First-principles data

PET-OMAD-S (machine-learned potential) gives Li2MoSe4 in Fd-3m a bulk modulus of 36 GPa.
MACE-MPA-0 (machine-learned potential) predicts that K2MoF6 in P-3m1 has a bulk modulus of 15 GPa.